Calculated properties

gas-phase dissociative electron attachment e⁻ + InMe(NEt2) → InMe⁻ + NEt2 / PBE0-D3(BJ)//ωB97X-D3(BJ) (remark: not checked against measurements) / thermodynamic threshold energy at 0 K: 0.79 eV
LaCuGe2 (Cmcm), crystal structure from r2SCAN, cell edges c, a, b in order of increasing length / PBEsol / ρ₀λ product along a (constant mean free path approximation): 21.7 ×10⁻¹⁶ Ω m² / product of bulk resistivity and electron mean free path for current along b, with constant mean free path: 33.2 ×10⁻¹⁶ Ω m² / ρλ along the c axis at constant λ: 22.7 ×10⁻¹⁶ Ω m² / ρλ product (constant mean free path, from the direction-averaged conductivity): 24.9 ×10⁻¹⁶ Ω m²
gas-phase electron-impact dissociative ionization e + SnF2(OH) → SnF(OH)⁺ + F + 2e / PBE0-D3(BJ)//ωB97X-D3(BJ) (remark: not checked against measurements) / thermodynamic threshold energy at 0 K: 12.78 eV
*SiCl2(CH3)2 → *SiCl(CH3)2 + *Cl over Ir(111) / rev-vdW-DF2 / breaking Si-Cl bond distance at the TS: 2.18 angstrom / imaginary frequency of the transition state (magnitude, rigid slab): 109 cm-1 / q_ads(TS), net Bader charge: 0.08 e / ZPE correction to Ea,fwd: 0.00 eV
gas-phase reaction AlF3 + H2O2 → Al(OOH)F2 + HF / CCSD(T)//ωB97X-D3(BJ) / enthalpy change of the reaction at 298 K: 21.9 kJ mol⁻¹
amorphous gallium zinc oxide (Ga:Zn = 1:2 in atomic ratio) with interstitial hydrogen, simulation cell of 156 atoms, sample ID 7 / HSE06 + transition-state theory with r2SCAN prefactors (remark: a learned potential made the glass; the activation energy is too high, to judge by measurements) / diffusion activation energy of the defect (charge state +1, 100–400 °C): 1.45 eV / log10 of the frequency factor D0 for diffusion in cm²/s, charge +1, 100–400 °C: -1.1
zinc(II) oxide, substitutional ruthenium on the zinc site, charge +1, spin 5/2, about C3v symmetry, nucleus: O with 4 Zn at 1.97 to 2.01 Å, 3.19 Å from the atom with the most spin / PBEsol on HSE06 geometries / a_iso(¹⁷O): -1.48 MHz / uniaxial hyperfine constant b of the oxygen-17 nucleus (A∥ = a + 2b): -0.38 MHz / quadrupolar coupling constant χ of oxygen-17: 0.32 MHz / net spin within the atom's Voronoi cell: 0.011 electrons
otherwise adsorbate-free Si(001)-2×1 at −3.0% in-plane strain, reaction H* + H* → H2(g) (recombinative desorption) at neighbouring atoms of two dimers in one row (Si-H and Si-H), slab model with a 2.22 nm² lateral cell / transition-state theory on r2SCAN+rVV10 (remark: this method missed its lab check on barriers; a state with two lone dangling bonds may have a lower, spin-polarized form) / decadic logarithm of the kinetic constant for passing over the barrier, k in s⁻¹, at 400 °C: -1.4 / decadic logarithm of the kinetic constant for passing over the barrier, k in s⁻¹, at 600 °C: 2.0 / decadic logarithm of the kinetic constant for passing over the barrier, k in s⁻¹, at 800 °C: 4.1 / decadic logarithm of the kinetic constant for passing over the barrier, k in s⁻¹, at 1000 °C: 5.6
reaction HfCpN* → HfN* + (Cp)* on Hf/N-terminated HfN(100) / RPBE//rev-vdW-DF2 (remark: this method puts whole depositions too far uphill; the program warned about an electronic state) / ΔEr (each adsorbed species calculated separately): 0.77 eV
gaseous Ta(OMe)5, name: pentamethoxotantalum / ωB97M-V without VV10//ωB97X-D3(BJ) / dipole moment: 0.96 D
Ru2Al3 (I4/mmm), aluminum vacancy / RPBE (remark: the same calculation in r2SCAN missed its lab check on diffusion in compounds; a lower path may exist; uses lower magnetic states in which it wasn't relaxed) / migration energy along the c axis: 1.83 eV / Ea of diffusion along [001], formation energy included, stoichiometric material at 300 °C: 3.84 eV
free-standing (001) slab of polar orthorhombic (Pca21) HfO2 with 12 cation layers, polar c axis, 26 Å² surface cell with 2 H2O adsorbed per face and 1 H⁺ moved from the P+ face to the P− face / r2SCAN+rVV10 (remark: not checked against measurements) / effective coordination number (ECN) in cation layer 7, counting from the positively polarised face: 6.8 / effective coordination number (ECN) in cation layer 8, counting from the positively polarised face: 6.8 / effective coordination number (ECN) in cation layer 9, counting from the positively polarised face: 6.8 / effective coordination number (ECN) in cation layer 10, counting from the positively polarised face: 6.8 / effective coordination number (ECN) in cation layer 11, counting from the positively polarised face: 6.7 / effective coordination number (ECN) in cation layer 12, counting from the positively polarised face: 6.8